First-principles data

We ran SevenNet-l3i5 (machine-learned potential) on Al2PbC2 (space group No. 164) (remark: without LO-TO splitting) and found that its highest phonon wavenumber at q = 0 (without LO–TO splitting) is 550 cm-1.
When Al2CuCo (space group No. 225) is calculated with DFT (PBE) (remark: without LO-TO splitting), the highest phonon wavenumber at q = 0 (without LO–TO splitting) is 316 cm-1.
When WVN (space group P4/nmm) is calculated with PET-OMAD-S (machine-learned potential) (remark: without LO-TO splitting), the highest phonon wavenumber at q = 0 (without LO–TO splitting) is 575 cm-1.
We ran DFT (PBEsol) on HfCo2Si2 (space group No. 139) (remark: without LO-TO splitting) and found that its highest phonon wavenumber at q = 0 (without LO–TO splitting) is 535 cm-1.